Computed values

According to transition-state theory on optB88-vdW//r²SCAN+rVV10, HfCl4 adsorbed on a-HfO2 slab with 6.7 surface OH per nm² (1.19 nm² of surface per supercell) (remark: not checked against measurements; one patch of a glass that a learned potential made) has an activation energy of non-dissociative desorption at 250 °C (Arrhenius) of 2.48 eV, a log10 of the first-order rate constant for molecular desorption in s⁻¹ at 150 °C of -11.9, a log10 of the first-order rate constant for molecular desorption in s⁻¹ at 250 °C of -6.3, a log10 of the first-order rate constant for molecular desorption in s⁻¹ at 350 °C of -2.5 and a log10 of the first-order rate constant for molecular desorption in s⁻¹ at 450 °C of 0.3.

According to GGA-PBEsol, the band of the Si-O stretch of OH bonded to Si (mixed with the motion of the slab's own bonds; the 3rd highest in wavenumber of 3 such; one mode per cell) at the reacting site after the step O-H* + Si(nPr)(OMe)3 → O-Si(nPr)(OMe)2* + MeOH on hydroxylated (101) face of α-cristobalite SiO2 with 4.9 OH nm⁻² present as single silanols (computational cell 1.6 nm² in area) (remark: the product may have lower forms) has a bond length averaged over the stretching bonds of 1.641 Å.